BaH(OH) [Pnma], (210) surface by r2SCAN => surface energy 0.4 J/m2
ScFe3Si2 [P6/mmm], (20-21) surface by r2SCAN => surface energy 2.1 J/m2
TiRu3O8 [Immm], (010) surface by r2SCAN => surface energy 1.0 J/m2
(111)-oriented orthorhombic SrB$_4$O$_7$ surface [No. 31] by r2SCAN => surface energy 1.2 J/m2
(01-13)-oriented trigonal In$_2$BiTe$_3$ surface [No. 164] by r²SCAN+rVV10 => surface energy 0.4 J/m2
(11-20)-oriented hexagonal Ga$_2$Ag$_3$Ca surface [No. 191] by r2SCAN => surface energy 0.9 J/m2
Ti3Ru4Si [R-3m], (02-21) surface by r2SCAN => surface energy 3.0 J/m2
(01-18)-oriented rhombohedral Ga$_2$Co$_3$Mn$_3$ surface [No. 160] by r2SCAN => surface energy 2.0 J/m2
Ag2ZnSnS4 [I-4], (103) surface by r2SCAN => surface energy 0.5 J/m2
(111)-oriented cubic Rh$_7$Nb surface [No. 225] by r2SCAN => surface energy 2.2 J/m2
Ag3Al [R3], (02-21) surface by r2SCAN => surface energy 1.1 J/m2
(20-21)-oriented hexagonal Ti$_3$GeN$_2$ surface [No. 194] by r2SCAN => surface energy 1.7 J/m2
(01-18)-oriented rhombohedral SnScO$_2$ surface [No. 166] by r2SCAN => surface energy 0.7 J/m2
(111)-oriented cubic V$_2$SiO$_4$ surface [No. 227] by r²SCAN+U => surface energy 2.1 J/m2
Ni2Se3 [P-31c], (11-22) surface by r²SCAN+rVV10 => surface energy 0.7 J/m2
(11-4)-oriented monoclinic Ga$_4$CdAs$_4$S surface [No. 8] by r2SCAN => surface energy 0.6 J/m2
(001)-oriented orthorhombic Al$_6$Mn$_6$Tm surface [No. 44] by r2SCAN => surface energy 1.6 J/m2
(100)-oriented tetragonal Pt$_2$GdSi$_2$ surface [No. 129] by r²SCAN+rVV10 => surface energy 1.6 J/m2
Sc4As3S [Cmmm], (201) surface by r2SCAN => surface energy 0.7 J/m2
HgZn2Se3 [Cc], (22-1) surface by r²SCAN+rVV10 => surface energy 0.6 J/m2
(210)-oriented rocksalt PbTe surface by r2SCAN => surface energy 0.3 J/m2
Na3NdBr6 [R-3], (0001) surface by r²SCAN+rVV10 (remark: may be polar) => surface energy 0.4 J/m2
(11-1)-oriented monoclinic CuGeSiP$_3$ surface [No. 8] by r2SCAN => surface energy 0.8 J/m2
Ag2CdSiS4 [Pc], (010) surface by r2SCAN => surface energy 0.3 J/m2
La3HgO [Imma], (110) surface by r2SCAN => surface energy 0.9 J/m2
(010)-oriented orthorhombic NbRbS$_3$ surface [No. 36] by r2SCAN => surface energy 0.1 J/m2
(331)-oriented cubic V$_3$Ti surface [No. 225] by r2SCAN => surface energy 2.3 J/m2
(102)-oriented tetragonal Sn$_2$Cu$_2$Y surface [No. 129] by r2SCAN => surface energy 0.8 J/m2
(101)-oriented tetragonal In$_8$IrLi$_2$ surface [No. 123] by r2SCAN => surface energy 0.6 J/m2
(110)-oriented orthorhombic AlFe$_6$B$_2$ surface [No. 71] by r2SCAN => surface energy 2.3 J/m2
(10-11)-oriented hexagonal Sc$_2$SbS surface [No. 194] by r2SCAN => surface energy 0.9 J/m2
(310)-oriented cubic AuY$_4$Te$_3$ surface [No. 221] by r²SCAN+rVV10 => surface energy 0.8 J/m2